| Crystal | Space group | System | Method | Remark | Lowest Γ-point phonon frequency excluding acoustic modes (imaginary reported as negative) [1/cm] |
|---|---|---|---|---|---|
| AlN₂RuTi₄ | P6̄m2 | - | PET-MAD-S 1.6 (machine-learned potential) | - | 81.89 |
| TiNb2Si2C5 | P3m1 | on the lattice of ZrNb2Si2C5 | DFT (r2SCAN) | - | 66.64 |
| Hf₄Ru | I4/m | - | DFT (r2SCAN) | - | 52.43 |
| TeSe2 | C2/m | +2% uniaxial strain along [001], other dimensions held | optB86b-vdW | doubtful: it relaxed to a cell whose proportions differ from the given one's by over 8% | -68.55 |
| In | P63/mmc | started as P63/mmc | DFT (PBEsol) | - | 14.75 |
| AlGa₂InP₄ | C2/m | - | DFT (r2SCAN) | - | 53.88 |
| B₄InScZr₂ | Cmmm | - | DFT (PBEsol) | - | 10.17 |
| AgIrPtSc | F4̄3m | - | PET-MAD-S 1.6 (machine-learned potential) | - | 103.8 |